First-principles data

1. cubic Al2NbVO8 in No. 216, superlattice, 1/1 stacking: PBEsol calculated bandgap energy 2.81 eV
2. monoclinic TlInSn2Bi2 in No. 6, superlattice, 2/2 stacking: HSE06 density of electronic states g(E) within roughly 0.4 eV on either side of the Fermi level 0.459 states/eV per atom
3. orthorhombic Sc3SiS2 in No. 71: SevenNet-0 (machine-learned potential) Hill shear modulus 33.89 GPa, VRH Young's modulus 89.47 GPa, Γ-point frequency of the computational cell's topmost phonon branch 354.1 cm⁻¹, ν_VRH 0.320, speed of sound (longitudinal, polycrystalline) 6.195 km/s, vt (polycrystal) 3.187 km/s
4. ReGaSi in P4/nmm: HSE06 (remark: doubtful) harmonic average of the effective mass of holes over crystal directions 0.245 m0
5. delafossite copper gallium oxide: RPA@r²SCAN formation energy -1.58 eV per atom
6. Au2Ga in Pnma: r²SCAN formation energy -0.11 eV per atom
7. CoNiInBi in Pmn21: WC calculated bandgap energy 0.00 eV
8. LaFI2, 2D form: HSE06+D3 a-axis length 4.288 Å, ⟨dNN⟩ 2.900 Å, vertical height h between the lowest and highest atoms 4.440 Å